- hexagonal Pt₂Si₃ (#194), neutral Pt vacancy defect (Vac_Pt), 40-atom cell, Pt-rich: MACE-MPA-0 (machine-learned potential) energy of formation 2.74 eV
- delafossite LaCuO₂ (#166), neutral Cu vacancy defect (Vac_Cu), 32-atom cell, from the pure elements: MACE-MPA-0 (machine-learned potential) energy of formation 0.67 eV
- Mg₂Y Laves phase, neutral Y vacancy defect (Vac_Y), 36-atom cell, Y-rich: r²SCAN energy of formation 1.96 eV
- tetragonal Hf₃C₂N (#139), neutral Hf vacancy defect (Vac_Hf) (next to 5 C and 1 N), 30-atom cell, from the pure elements: GGA-PBEsol energy of formation 7.77 eV
- tetragonal IrRh₄Al₅ (#83), neutral Al vacancy defect (Vac_Al) (next to 8 Rh), 30-atom cell, from the pure elements: GGA-PBEsol energy of formation 2.51 eV
- monoclinic ordered Ge₀.₁Si₀.₉ (#8), neutral Si vacancy defect (Vac_Si) (site 5 of 9), 30-atom cell, Si-rich: GGA-PBEsol (remark: doubtful) energy of formation 3.34 eV
- rhombohedral Sb (#166), neutral lattice vacancy (Vac_Sb), 32-atom cell, from the pure elements: MACE-MPA-0 (machine-learned potential) (remark: doubtful: it relaxed to a cell whose proportions differ from the given one's by over 8%) energy of formation 1.11 eV; vs lab value: Sb (rhombohedral, R-3m): vacancy formation energy 1.4 eV
- monoclinic ordered Cd₀.₂Zn₀.₈O (#8), neutral O vacancy defect (Vac_O) (site 3 of 5), 30-atom cell, from the pure elements: GGA-PBE energy of formation 2.64 eV